First-principles data

DFT (r2SCAN) predicts that IrFe3P8 [P2/m, monoclinic] has a nearest neighbours (Fe–P) of 2.19 Å, a nearest neighbours (P–P) of 2.22 Å and a nearest neighbours (Ir–P) of 2.38 Å.
DFT (r2SCAN) gives Ga2Ru3Fe [P4/mmm, tetragonal] a states at the Fermi level per eV per atom of its element (Fe 3d) of 0.39, a states at the Fermi level per eV per atom of its element (Ru 4d) of 1.27, a states at the Fermi level per eV per atom of its element (Ga 4s) of 0.010 and a states at the Fermi level per eV per atom of its element (Ga 4p) of 0.12.
r²SCAN+U predicts that orthoferrite YbFeO3 [Pnma] has a mean Bader charge (Yb) of 2.16 e, a mean Bader charge (Fe) of 1.89 e and a mean Bader charge (O) of -1.35 e.
hybrid DFT (HSE06) predicts that NpTlGeO5 [C2/c, monoclinic] has a calculated least direct gap of 2.56 eV.
DFT (r2SCAN) gives ZnCaSi [P63/mmc, hexagonal] a reflectance (450 nm) of 44 %, a reflectance (550 nm) of 58 %, a reflectance (633 nm) of 58 % and a reflectance (650 nm) of 56 %.
DFT (r2SCAN) gives Pt2NiLa [R-3m, rhombohedral] a states at the Fermi level of 0.58 per eV per atom.
DFT (r2SCAN) gives CuTaS2 [P63/mmc] an interband onset of 0.83 eV, a sunlight absorbed by an opaque piece of 61 %, a daylight through a 10 nm film of 33 %, a width of hyperbolic range of 0.00 eV and a mean interband ε2 from 800 to 2500 nm of 5.1.
DFT (r2SCAN) predicts that Al3ScLa2 [R-3m, rhombohedral] has a mean Bader charge (La) of 1.03 e, a mean Bader charge (Sc) of 1.21 e and a mean Bader charge (Al) of -1.09 e.